Computed values

According to optB88-vdW, triclinic C$_{26}$H$_{26}$S$_2$ (space group P$\bar{1}$) (at 1 GPa) (remark: doubtful) has an electron effective mass m* of 3.06 m_0.
According to HSE06+D3, monoclinic C$_{10}$H$_8$I$_2$N$_2$Pt (space group C2/c) (at 2 GPa) (remark: doubtful) has an electron effective mass m* of 2.24 m_0.
At the DFT-HSE06 level, Al7PAs2Sb4 (space group R3m) (at 4 GPa) shows an electron effective mass m* of 0.34 m_0.
At the DFT (LDA) level, trigonal AlFeKH$_6$ (space group P312) shows an electron effective mass m* of 1.42 m_0.
At the vdW-DF-cx level, orthorhombic In$_2$Sc$_3$YN$_6$ (space group Amm2) (-1.2% biaxial strain in the (001) plane) (remark: doubtful) shows an electron effective mass m* of 0.37 m_0.
According to r2SCAN+D3(BJ), monoclinic NbTaI$_6$Br$_2$ (space group C2) (-1.5% uniaxial strain along [010]) has an electron effective mass m* of 1.35 m_0.
At the DFT-r2SCAN level, cubic Rh$_4$Zr$_4$SbAs$_3$ (space group P$\bar{4}$3m) (-2.25% uniaxial strain along [001], other dimensions held) (remark: doubtful) shows an electron effective mass m* of 0.35 m_0.
According to mTASK, Cd6S2SeTe3 (space group Cm) (-1% biaxial strain in the (001) plane) has an electron effective mass m* of 0.17 m_0.
According to DFT (LDA), monoclinic benzene (C$_6$H$_6$) (space group P2$_1$/c) has an electron effective mass m* of 1.23 m_0.
At the DFT-PBEsol level, monoclinic Pb$_6$STe$_5$ (space group C2/m) (+2% biaxial strain in the (010) plane, other dimensions held) shows an electron effective mass m* of 0.13 m_0.
At the DFT-PBEsol level, Ba2GaAgO4 (space group P4/mmm) shows an electron effective mass m* of 0.24 m_0.
According to rVV10, monoclinic C$_{12}$H$_9$NOS$_2$ (space group P2$_1$/c) (remark: doubtful: the cell isn't fully relaxed) has an electron effective mass m* of 3.53 m_0.
According to DFT (LDA), RbCdCl2Br (space group P4/mmm) (+2% uniaxial strain along [001], other dimensions held) has an electron effective mass m* of 0.19 m_0.
At the DFT-PBEsol level, cubic TiCaF$_6$ (space group Fm$\bar{3}$m) (-1% biaxial strain in the (001) plane) (remark: doubtful) shows an electron effective mass m* of 4.21 m_0.
At the vdW-DF2 level, rhombohedral NaRb$_4$H$_5$ (space group R$\bar{3}$m) (remark: doubtful) shows an electron effective mass m* of 0.50 m_0.
According to DFT-PBEsol, trigonal CaBa$_2$Te$_3$ (space group P$\bar{3}$m1) has an electron effective mass m* of 0.35 m_0.